Calculated properties

PbNb2O6 (P-31c) / r²SCAN / volumetric mass density 6.20 g/cm3 / energy relative to competing phases 21 meV/atom / cohesive energy 6.20 eV/atom; vs lab value: PbNb2O6 (phase not stated): density = 6.6 g/cm³ (298 K)
Ga4PbGe3Sb4O24 (Pmm2, No. 25) / HSE / calculated bandgap energy 2.8 eV